Calculated properties

BaSr₂BN₃ in P4/mmm, #123 was studied in r2SCAN, where its volume per atom equals 19.1 Å³/atom.

Within r2SCAN+rVV10, NaNb₃Se₆ in P6₃22, #182 is found to have a ΔE_f of -1.11 eV/atom.

Within G0W0@HSE06, FeVF₆ in R3̄, #148 (start: HSE06) is found to have a HSE06+G0W0 band gap of 4.30 eV, a minimum spin-conserving direct band gap (HSE06+G0W0) of 4.47 eV, a CBM exchange splitting (G0W0, HSE06 starting point) of 2.09 eV and a splitting between majority- and minority-spin valence band edges in HSE06-based G0W0 of 2.99 eV.

LiTiP₂S₆ in C2, #5 was studied in r2SCAN+rVV10, where its ΔE_f equals -0.85 eV/atom.